Formula  Space group  System  Method  Remark  Result
Ga$_4$Co$_4$Fe$_4$NbTa$_3$  P-43m, No. 215  ε$_{biax}$ = +3% in the (111) plane  PBEsol  -  calculated energy gap 0.00 eV
SnMg$_2$Se$_4$  Fd-3m, No. 227  +1.6% biaxial (001) strain at constant perpendicular cell length  PBEsol  -  strain energy per atom 4.382 meV atom⁻¹; mean biaxial stress (tension positive) 1.826 GPa
antifluorite dimagnesium germanide  Fm-3m, No. 225  -  LDA  without LO-TO splitting  top zone-centre optical mode 258 cm⁻¹
AlIn$_3$O$_6$  Cmc2$_1$, No. 36  at the lattice parameters of Lu$_3$AlO$_6$  PBEsol  doubtful: the gap is so narrow that the bands may be inverted  m$_h$* (harmonic average over directions) 1.828 mₑ